Density: theory against experiment

α-VO(SO4): calculated: r2SCAN 3.4 g/cm³; r2SCAN+U 3.41 g/cm³; r2SCAN+U+rVV10 3.52 g/cm³; r2SCAN+rVV10 3.62 g/cm³ | lab: 3.36 g/cm³ (α, powder, X-ray density)
ThGeS (P4/nmm): calculated: r2SCAN 8.24 g/cm³; r2SCAN+rVV10 8.33 g/cm³ | lab: 8.32 g/cm³ (tetragonal, powder, directly measured density); 8.4 g/cm³ (tetragonal, powder, X-ray density)
Np2O5 (P2/c): calculated: r2SCAN+U 8.09 g/cm³ | lab: 8.18 g/cm³ (monoclinic)
vacancy-ordered double perovskite Cs2ZrCl6: calculated: PBEsol 3.352 g/cm³; PBE 3.027 g/cm³; HSE06 3.12 g/cm³; r2SCAN 3.26 g/cm³; HSEsol 3.35 g/cm³ | lab: 3.33 g/cm³ (cubic)